- CoHfF$_6$ (Fm$\bar{3}$m), Cr at the Co position ($\mathrm{Cr_{Co}}$), 1 in 4: r2SCAN+rVV10 (remark: doubtful: the run may have ended in a false, metastable or unconverged electronic or spin state) density of states N(E) averaged over approximately E$_F$ ± 0.4 eV 0.359 states/eV per atom, spin polarisation of the electronic states near the Fermi level -59.02 %, net spin magnetic moment per cell 11.9 μ_B, maximum atom-resolved spin moment 2.960 μ_B
- CsLiHgSe$_2$ (I$\bar{4}$m2): DFT-PBEsol single-crystal elastic constant C33 35.15 GPa, single-crystal elastic constant C44 13.29 GPa, polycrystalline Poisson's ratio ν (Hill average) 0.254, v$_L$ (polycrystal) 2.720 km s⁻¹, transverse sound velocity v$_t$ of the polycrystalline aggregate 1.562 km s⁻¹, Debye temperature Θ$_D$ from the average sound velocity 171.0 K
- BaCaAsP (P3m1): MACE-MPA-0 (machine-learned potential) Debye temperature Θ$_D$ from the average sound velocity 258.6 K
- 1T-vanadium(IV) sulfide, C at the S position ($\mathrm{C_{S}}$), 1 in 18: DFT-r2SCAN density of states N(E) averaged over approximately E$_F$ ± 0.4 eV 0.412 states/eV per atom, spin polarisation of the electronic states near the Fermi level 64.79 %, net spin magnetic moment per cell 7.023 μ_B, maximum atom-resolved spin moment 1.126 μ_B